According to PBEsol, palladium incorporated on the platinum sublattice (site 2 of 5) in Pt-Ga-Sn compound Pt12GaSn3 (space group P4/mmm) (1 in every 24 substituted) has a density of electronic states g(E) within roughly 0.4 eV on either side of the Fermi level of 0.387 states/eV per atom.

According to PBEsol, V substituting for Nb in HfTaNb (space group P3m1) (1 in 9) has a density of electronic states g(E) within roughly 0.4 eV on either side of the Fermi level of 1.269 states/eV per atom.

At the PBEsol level, a neutral Ti vacancy in Zr2TiAu (space group P4/mmm) (32-atom cell) shows a density of electronic states g(E) within roughly 0.4 eV on either side of the Fermi level of 0.946 states/eV per atom.

According to PBEsol, phosphorus incorporated on the nitrogen sublattice in Sc8C4N (space group R-3m) (1 in every 4 substituted) (remark: doubtful: the average over energy may be far from the value at the Fermi level itself, and can even change the other way) has a density of electronic states g(E) within roughly 0.4 eV on either side of the Fermi level of 0.594 states/eV per atom.